Computed values

initially bare Mo(110), then modified (added H: 21.5 per nm²), recoil ejection of Mo from the surface, kick along the outward normal to the Mo atom, which has 10 Mo-Mo and 4 Mo-H bonds to the surface and lies 1.17 Å below the highest atom, 0.84 nm² cell at 0 K, one trajectory after a recoil of 10.13 eV; r2SCAN molecular dynamics; normal kinetic energy of the Mo atom at 112.48 fs: 1.31 eV; normal kinetic energy of the Mo atom at 149.63 fs: 0.63 eV; normal kinetic energy of the Mo atom at 202.14 fs: 0.33 eV